Simulation summary

formula	space group	system	method	remark	result
USn₃	Pm3̄m, cubic	-	r2SCAN	not the ground state; doubtful	spin polarization near the Fermi level 24.86 %; G_Hill 30.24 GPa; modulus of elasticity (Hill average) 77.88 GPa; elastic modulus C11 95.25 GPa; elastic modulus C12 44.03 GPa; elastic modulus C44 33.79 GPa
Fe6AlGaB	P-6	spins ferromagnetic	PBEsol	-	heat of formation -0.21 eV/atom